{"compound": "CdSnSbP", "space_group": "Cc, No. 9", "system": "substitutional niobium on the tin site (Nb_Sn)", "method": "HSE06 hybrid DFT", "(+1/0) level relative to the valence band maximum [eV]": 0.03, "(+1/0) level's depth below the conduction band minimum [eV]": 0.56}
{"compound": "PdGeO4", "space_group": "C2/m", "system": "interstitial O", "method": "r2SCAN+rVV10 with HSE06 band edges", "(+2/+1) level relative to the valence band maximum [eV]": 0.47}
{"compound": "Ge", "system": "yttrium at a substitutional site (Y_Ge)", "method": "DD-RSH-CAM", "(0/-1) level relative to the valence band maximum [eV]": 0.01, "(0/-1) level's depth below the conduction band minimum [eV]": 0.68}
{"compound": "Ag2W2O7", "space_group": "P-1, No. 2", "system": "substitutional tantalum on the tungsten site (Ta_W), 2i site at (0.23, 0.79, 0.05)", "method": "r2SCAN with HSE06 band edges", "remark": "further charges may be stable", "(0/-1) level relative to the valence band maximum [eV]": 0.67, "(0/-1) level's depth below the conduction band minimum [eV]": 2.18}
{"compound": "Ba2TiSnO6", "space_group": "Fm-3m, No. 225", "system": "substitutional potassium on the barium site (K_Ba)", "method": "DD-RSH-CAM", "remark": "further charges may be stable", "(+1/0) level relative to the valence band maximum [eV]": 1.13, "(+1/0) level's depth below the conduction band minimum [eV]": 4.45}
{"compound": "CuInW2O8", "space_group": "C2/c", "system": "W on In's site", "method": "r2SCAN with HSE06 band edges", "(+2/+1) level relative to the valence band maximum [eV]": 0.72, "(+2/+1) level's depth below the conduction band minimum [eV]": 0.97, "(+1/0) level relative to the valence band maximum [eV]": 1.08, "(+1/0) level's depth below the conduction band minimum [eV]": 0.60}
{"compound": "melt-quenched amorphous Hf18.18Si18.18N18.18O45.45 (at.%)", "system": "substitutional selenium on the oxygen site (Se_O), ⟨…⟩ over sites", "method": "HSE06 hybrid DFT", "remark": "this method failed its lab check in oxides; a learned potential made the glass", "(+2/+1) level relative to the valence band maximum [eV]": 1.58, "(+2/+1) level's depth below the conduction band minimum [eV]": 2.81, "(+1/0) level relative to the valence band maximum [eV]": 0.93, "(+1/0) level's depth below the conduction band minimum [eV]": 3.45, "(+2/0) level relative to the valence band maximum [eV]": 1.25, "(+2/0) level's depth below the conduction band minimum [eV]": 3.13}
{"compound": "Tl3BSe3", "space_group": "P2_1/m, No. 11", "system": "boron self-interstitial (B_i)", "method": "DD-RSH-CAM", "remark": "further charges may be stable", "(+3/+1) level relative to the valence band maximum [eV]": 0.37, "(+3/+1) level's depth below the conduction band minimum [eV]": 0.93, "(+1/0) level relative to the valence band maximum [eV]": 0.69, "(+1/0) level's depth below the conduction band minimum [eV]": 0.61, "(0/-1) level relative to the valence band maximum [eV]": 0.96, "(0/-1) level's depth below the conduction band minimum [eV]": 0.34}
{"compound": "Ag2BeSnSe4", "space_group": "I-4, No. 82", "system": "silver on the tin site (Ag_Sn)", "method": "HSE06 hybrid DFT", "remark": "further charges may be stable", "(0/-1) level relative to the valence band maximum [eV]": 0.48, "(0/-1) level's depth below the conduction band minimum [eV]": 0.95, "(-1/-2) level relative to the valence band maximum [eV]": 0.90, "(-1/-2) level's depth below the conduction band minimum [eV]": 0.53}
{"compound": "ordered In0.75Al0.25Sb", "space_group": "I-42m, No. 121", "system": "antimony self-interstitial (Sb_i)", "method": "HSE06 hybrid DFT", "(+1/0) level relative to the valence band maximum [eV]": 0.63, "(+1/0) level's depth below the conduction band minimum [eV]": 0.20}
{"compound": "BaMg(CO3)2", "space_group": "R-3c, No. 167", "system": "oxygen self-interstitial (O_i)", "method": "r2SCAN with HSE06 band edges", "remark": "further charges may be stable", "(0/-2) level relative to the valence band maximum [eV]": 2.58, "(0/-2) level's depth below the conduction band minimum [eV]": 3.70}
{"compound": "TlBiS2", "space_group": "R-3m, No. 166", "system": "bismuth monovacancy (V_Bi)", "method": "HSE06 hybrid DFT", "(+1/-3) level relative to the valence band maximum [eV]": 0.20, "(+1/-3) level's depth below the conduction band minimum [eV]": 0.64}
{"compound": "CaY2ZrO6", "space_group": "R3, No. 146", "system": "calcium monovacancy (V_Ca)", "method": "r2SCAN with HSE06 band edges", "remark": "further charges may be stable", "(+3/+2) level relative to the valence band maximum [eV]": 0.91, "(+3/+2) level's depth below the conduction band minimum [eV]": 5.33}
{"compound": "Ta2Pt3Se8", "space_group": "Pbam, No. 55", "system": "substitutional fluorine on the selenium site (F_Se), Wyckoff position 4h (0.07, 0.37, 0.5)", "method": "HSE06 hybrid DFT", "(+1/0) level relative to the valence band maximum [eV]": 0.71, "(+1/0) level's depth below the conduction band minimum [eV]": 0.46, "(0/-1) level relative to the valence band maximum [eV]": 1.12, "(0/-1) level's depth below the conduction band minimum [eV]": 0.05}
{"compound": "Li7NbO6", "space_group": "R3, No. 146", "system": "substitutional tungsten on the niobium site (W_Nb)", "method": "r2SCAN with HSE06 band edges", "remark": "The perfect crystal gains by a distortion that a defect or a carrier set off in another calculation, so it is probably unstable at 0 K, and these numbers are for the undistorted form", "(+1/0) level relative to the valence band maximum [eV]": 4.04, "(+1/0) level's depth below the conduction band minimum [eV]": 1.32, "(0/-1) level relative to the valence band maximum [eV]": 4.87, "(0/-1) level's depth below the conduction band minimum [eV]": 0.49}
{"compound": "ordered GeSe0.5S0.5", "space_group": "Pmc2_1, No. 26", "system": "selenium monovacancy (V_Se)", "method": "HSE06 hybrid DFT", "(+2/0) level relative to the valence band maximum [eV]": 0.52, "(+2/0) level's depth below the conduction band minimum [eV]": 1.03}
{"compound": "Ag2CdSnSeS3", "space_group": "Cm", "system": "Ni on Sn's site", "method": "HSE06 hybrid DFT", "(0/-1) level relative to the valence band maximum [eV]": 0.16, "(0/-1) level's depth below the conduction band minimum [eV]": 0.96, "(-1/-2) level relative to the valence band maximum [eV]": 0.91, "(-1/-2) level's depth below the conduction band minimum [eV]": 0.22}
{"compound": "chalcopyrite CuBSe2", "space_group": "I-42d", "system": "F on Se's site", "method": "HSE06 hybrid DFT", "(+1/-1) level relative to the valence band maximum [eV]": 1.08, "(+1/-1) level's depth below the conduction band minimum [eV]": 1.31, "(-1/-2) level relative to the valence band maximum [eV]": 2.22, "(-1/-2) level's depth below the conduction band minimum [eV]": 0.17}
{"compound": "orthorhombic BaZn2As2", "system": "zinc on the barium site (Zn_Ba)", "method": "HSE06 hybrid DFT", "(0/-2) level relative to the valence band maximum [eV]": 0.35, "(0/-2) level's depth below the conduction band minimum [eV]": 0.43}
{"compound": "melt-quenched amorphous Ta28.57O71.43 (at.%)", "system": "silver interstitial defect (Ag_i), ⟨…⟩ over sites", "method": "HSE06 hybrid DFT", "remark": "this method failed its lab check; a learned potential made the glass", "(+2/+1) level relative to the valence band maximum [eV]": 0.99, "(+2/+1) level's depth below the conduction band minimum [eV]": 3.89}
{"compound": "Bi2OS2", "space_group": "P4/nmm, No. 129", "system": "substitutional lead on the bismuth site (Pb_Bi), 2c site (0.25, 0.25, 0.63)", "method": "HSE06 hybrid DFT", "remark": "further charges may be stable", "(0/-1) level relative to the valence band maximum [eV]": 0.02, "(0/-1) level's depth below the conduction band minimum [eV]": 1.26}
{"compound": "Ag2MgGeO4", "space_group": "I-4, No. 82", "system": "magnesium on the silver site (Mg_Ag), Wyck. 2a, frac. coords. 0 0 0", "method": "r2SCAN with HSE06 band edges", "remark": "further charges may be stable", "(+1/0) level relative to the valence band maximum [eV]": 1.93}
{"compound": "Cu3Ga3SiSe8", "space_group": "P-4", "system": "Cr on Cu's site, site 1a at 0 0 0", "method": "DD-RSH-CAM", "(+1/0) level relative to the valence band maximum [eV]": 1.51}
{"compound": "rhombohedral LaAlO3", "space_group": "R-3c, No. 167", "system": "magnesium-vacancy pair (Mg_Al–V_O)", "method": "PBE0", "remark": "a level of Mg_Al–v_O may be missing", "(+2/+1) level relative to the valence band maximum [eV]": 0.50, "(+1/0) level relative to the valence band maximum [eV]": 4.03, "(0/-1) level relative to the valence band maximum [eV]": 4.52}